{"compound": "Ru (0001) in contact with B-type pentoxide-type Nb2O5 (110)", "method": "r²SCAN+rVV10", "remark": "this method failed a lab check: a work of adhesion's change between two substrates", "work of separation W_sep [J/m²]": 1.50, "W_ad (capped at 2γ_metal) [J/m²]": 1.50, "contact angle θ [degrees]": 122}
{"compound": "TiO2 (110) [P42/mnm] on cubic CdS (110)", "method": "r²SCAN+rVV10", "work of separation W_sep [J/m²]": 0.291, "shortest film–substrate distance [Å]": 2.48, "interface dipole [eV]": -0.605}